First-principles data

Formula & Symmetry & Theory & Remark & Result & measured \\
\hline
Sr4NaO4F & I4/m, no. 87 & DFT (PBEsol) & - & computed least direct gap 3.45 eV; computed band gap with spin-orbit coupling 3.45 eV & - \\
brown phase CuNd2BaO5 & - & hybrid DFT (HSE06) & 4f levels left out & computed least direct gap 3.85 eV & - \\
FeMg3GeO6 & C2, no. 5 & hybrid DFT (HSE06) & - & computed least direct gap 3.11 eV; density 4.47 g/cm³; energy above competing phases 89 meV/atom & - \\
CaSnSe2 (calcium tin selenide) & Imma, no. 74 & hybrid DFT (HSE06) & - & computed least direct gap 0.70 eV; computed band gap with spin-orbit coupling 0.59 eV & - \\
MgIr2S4 (magnesium iridium sulfide) & Fd-3m, no. 227 & hybrid DFT (HSE06) & - & computed least direct gap 2.26 eV; computed band gap with spin-orbit coupling 2.24 eV & - \\
LiSnN (lithium tin nitride) & P63mc, no. 186 & hybrid DFT (HSE06) & - & computed least direct gap 2.37 eV & - \\
PbSnS2 (lead tin sulfide) & P21/c, no. 14 & HSE06+D3 & - & computed least direct gap 1.43 eV; computed band gap with spin-orbit coupling 1.15 eV; density 6.77 g/cm³; energy above competing phases 10 meV/atom & PbSnS2 (Pnma): optical gap = 1.05 eV; PbSnS2 (teallite, Pnma): density = 6.5 g/cm³ (298 K, X-ray cell volume) \\
Zn5O2(PO4)2 & I-42d & hybrid DFT (HSE06) & - & computed least direct gap 4.42 eV & - \\
brownmillerite In2Sr2O5 & Ima2, no. 46 & hybrid DFT (HSE06) & - & computed least direct gap 2.31 eV; computed band gap with spin-orbit coupling 2.30 eV & - \\
BSb & F-43m & hybrid DFT (HSE06) & - & computed least direct gap 3.46 eV; computed band gap with spin-orbit coupling 1.13 eV & - \\
BaPbAl4O8 (barium lead aluminum oxide) & Pmn21, no. 31 & DFT (r2SCAN) & - & computed least direct gap 4.76 eV & - \\
Li2Mo3Se4 & P1 & r2SCANh & - & computed least direct gap 2.11 eV; computed band gap with spin-orbit coupling 2.04 eV; density 6.11 g/cm³; energy above competing phases -11 meV/atom & - \\
Zn2GeSiAs4 & I-4, no. 82 & r2SCANh & - & computed least direct gap 1.61 eV; computed band gap with spin-orbit coupling 1.41 eV; density 5.04 g/cm³; energy above competing phases 0 meV/atom & - \\
MgRe2N4 (magnesium rhenium nitride) & Pnnm, no. 58 & hybrid DFT (HSE06) & - & computed least direct gap 2.66 eV; computed band gap with spin-orbit coupling 0.84 eV & - \\
Ba7Hf4O17 & C2/c, no. 15 & hybrid DFT (HSE06) & - & computed least direct gap 5.15 eV & - \\
Ca4Ga6O14 & R3m, no. 160 & hybrid DFT (HSE06) & - & computed least direct gap 4.49 eV; computed band gap with spin-orbit coupling 4.45 eV; density 3.55 g/cm³; energy above competing phases 26 meV/atom & - \\